Within GGA-PBEsol, Ge₂NiPd (Pmn2₁, orthorhombic) is found to have a formation energy from the elements of -0.40 eV per atom.
Within GGA-PBEsol, N₃NbTaV (Amm2, orthorhombic) is found to have a formation energy from the elements of -1.33 eV per atom.
Sb₂SnTe₄ (R3̄m, rhombohedral) was studied in rVV10, where its formation energy from the elements equals -0.18 eV per atom. Experiment gives Sb2SnTe4 (R-3m) a formation enthalpy of -140.4 kJ/mol (298 K, EMF).
ordered W₀.₅Mo₀.₅S₂ (Pm, monoclinic) was studied in PET-OMat-S (machine-learned potential) (remark: doubtful: it includes the strain energy of another functional's geometry), where its formation energy from the elements equals -0.83 eV per atom.
Within PET-OMat-S (machine-learned potential), Al₂As₂InP (P3m1, trigonal) is found to have a formation energy from the elements of -0.39 eV per atom.
Within r²SCAN, SiGe (P21) is found to have a formation energy from the elements of 0.01 eV per atom.
Within GGA-PBEsol, Cd2Zn3S3Se2 (R3m) is found to have a formation energy from the elements of -0.67 eV per atom.
Within GGA-PBEsol, HgSeTeZn (R3m, rhombohedral) is found to have a formation energy from the elements of -0.34 eV per atom.
Within GGA-PBEsol, ZrLi (P4/nmm) is found to have a formation energy from the elements of 0.09 eV per atom.
Within rSCAN, SnGe3SSe3 (Pm) (remark: doubtful: it includes the strain energy of another functional's geometry) is found to have a formation energy from the elements of -0.26 eV per atom.
Cd₂Pb₃S₃Te₂ (R3m, rhombohedral) was studied in PET-OMAD-S (machine-learned potential), where its formation energy from the elements equals -0.43 eV per atom.
A sheet of ordered InSe₀.₅S₀.₅ (P6₃mc, hexagonal) (layer number N = 1) was studied in PBE+D3(BJ), where its formation energy from the elements equals -0.48 eV per atom.